Compound  Symmetry  System  Functional  Minimum Nb–neighbor distance d_min [Å]
Na2TaNbO6  Pm  -  PBEsol  1.873
NbAs2  C2/m, monoclinic  C2 before optimization  PBEsol  2.648
Nb2O5  P2/m, monoclinic  -  PBEsol  1.898